Simulation summary

HSE06 predicts that Be on B's site next to a vacancy of B in h-BN in P63/mmc (at the measured lattice, charge -1, spin 1/2, about C1 symmetry, nucleus: B with 3 N at 1.39 to 1.45 Å, 1.39 Å from the atom with the most spin) (remark: in a test radical the isotropic part was over 25% off the all-electron value) has a ¹¹B isotropic HFCC of -13.2 MHz and an axial part b of the boron-11 hyperfine tensor (where A∥ = a + 2b) of 6.84 MHz.